Computed values

When a C atom (in CF2; bonded to 2 F, and to Si and Ge of the surface) of reacted CF2 (inserted into a surface Ge-Si bond) on hydrogen-passivated Si0.5Ge0.5(100)-2×1 surface (one H on each dimer atom) (coverage 0.82 per nm²) is calculated with HSE06 ΔSCF on r²SCAN+rVV10 geometries (remark: not checked against measurements; one random arrangement of the alloy; other products may be lower), the C 1s core-level shift with respect to C bound to 2 F atoms in gaseous CF2 is -6.33 eV.
We ran r²SCAN ΔSCF on r²SCAN+rVV10 geometries on a C atom (bonded to 3 H and C) of intact adsorbed acetic acid on bare (110)-oriented tungsten surface (coverage 0.88 per nm²) (remark: not checked against measurements; at best metastable, as a reacted form is lower) and found that its C 1s core-level shift relative to C bonded to 3 H and one C in gas-phase AcOH after adding the work function of the adsorbate-free surface is -1.84 eV, its initial-state component of the C 1s binding-energy shift with respect to C bonded to 3 H and another C in the free AcOH molecule (vacuum-referenced by adding the adsorbate-free surface's work function) is 0.45 eV and its core-hole screening contribution to the C 1s XPS shift from C coordinated to 3 H and C in AcOH vapor with the pre-adsorption surface work function added is -2.29 eV.
We ran HSE06 ΔSCF on r²SCAN+rVV10 geometries on a C atom (in C2H6N; bonded to 3 H and N; one of 2 alike) of the adsorbed product of the step Si-H* + HfCp(NMe2)3 → Si-NMe2* + HfH(C5H5)(NMe2)2 on Si(100)-(2×1), with one H on each dimer atom (coverage 0.85 per nm²) (remark: not checked against measurements; the product may have lower forms) and found that its ΔE_B(C 1s) relative to C bound to one N and 3 H in gaseous (C5H5)Hf[N(CH3)2]3 is -0.64 eV.
We ran RPBE ΔSCF on r²SCAN+rVV10 geometries on a C atom (in C2H5; bonded to 3 H and C; one of 2 alike) of the adsorbed product of the step ZnEt* → Zn* + Et* (earlier: ZnEt2 dissociates at its bond to Et) on bare (111)-oriented iridium surface (coverage 0.98 per nm²) (remark: not checked against measurements; the product may have lower forms) and found that its ΔBE (C 1s, adsorbate-free surface WF added) vs. C bonded to 3 H and C in DEZn gas is -1.27 eV.
We ran r²SCAN ΔSCF on r²SCAN+rVV10 geometries on a C atom (bonded to 2 H, C and S) of intact adsorbed BuSH on bare (111)-oriented rhodium surface (coverage 1.01 per nm²) (remark: not checked against measurements; at best metastable, as a reacted form is lower) and found that its core-level C 1s binding-energy shift (relative to C bonded to 2 H, C and S in gaseous BuSH, after adding the adsorbate-free surface's work function) is -1.13 eV, its initial-state part of the C 1s shift (relative to C bonded to 2 H, C and S in gaseous BuSH, after adding the adsorbate-free surface's work function) is 1.60 eV and its final-state (screening) part of the C 1s shift (relative to C bonded to 2 H, C and S in gaseous BuSH, after adding the adsorbate-free surface's work function) is -2.73 eV.
When a C atom (bonded to 2 F, and to O of the surface) of intact adsorbed CF2 on hydroxylated α-Al2O3(0001) surface with 15.3 bridging OH groups per nm² (coverage 0.73 per nm²) is calculated with HSE06 ΔSCF on r²SCAN+rVV10 geometries (remark: not checked against measurements), the C 1s core-level shift with respect to C bound to 2 F atoms in gaseous CF2 is -5.24 eV.
We ran r²SCAN ΔSCF on r²SCAN+rVV10 geometries on a C atom (in CO; bonded to O, and to 3 Mo of the surface) of the adsorbed product of the step Mo(CO)6 → Mo(CO)5* + CO* on bare (110)-oriented molybdenum surface (coverage 0.89 per nm²) (remark: not checked against measurements; the product may have lower forms) and found that its C 1s core-level shift (work function of the adsorbate-free surface added) with respect to C bound to O and Mo in gaseous molybdenum hexacarbonyl is -4.28 eV, its initial-state part of the C 1s shift (relative to C bonded to O and Mo in gaseous hexacarbonylmolybdenum, after adding the adsorbate-free surface's work function) is -0.83 eV and its final-state (screening) part of the C 1s shift (relative to C bonded to O and Mo in gaseous hexacarbonylmolybdenum, after adding the adsorbate-free surface's work function) is -3.45 eV.
We ran RPBE ΔSCF on r²SCAN+rVV10 geometries on a C atom (bonded to 3 H and Si; one of 3 alike) of intact adsorbed SiMe3(OMe) on clean RuAl(110) slab (coverage 1.00 per nm²) (remark: not checked against measurements; at best metastable, as a reacted form is lower; the hole is probably overscreened in this small cell; a charge-transfer final state, so the main line may lie higher) and found that its core-level C 1s binding-energy shift (relative to C bonded to 3 H and Si in gaseous SiMe3(OMe), after adding the adsorbate-free surface's work function) is 0.06 eV.